Computed values

compound; space group; method; result
YIn3Br6; P21/c; r²SCAN+rVV10; "average QTAIM atomic volume of Y 14.7 Å3; average QTAIM atomic volume of In 30.8 Å3; average QTAIM atomic volume of Br 38.6 Å3"
Na3Sr2UO6; C2/m; r²SCAN+U; "average QTAIM atomic volume of Na 9.1 Å3; average QTAIM atomic volume of Sr 16.9 Å3; average QTAIM atomic volume of U 15.6 Å3; average QTAIM atomic volume of O 17.8 Å3"
MgBrCl; C2/m; r²SCAN+rVV10; "average QTAIM atomic volume of Mg 5.6 Å3; average QTAIM atomic volume of Br 36.4 Å3; average QTAIM atomic volume of Cl 31.1 Å3"
BaAuAlGe2; I4mm; r2SCAN; "average QTAIM atomic volume of Ba 25.3 Å3; average QTAIM atomic volume of Au 28.1 Å3; average QTAIM atomic volume of Al 11.7 Å3; average QTAIM atomic volume of Ge 24.2 Å3"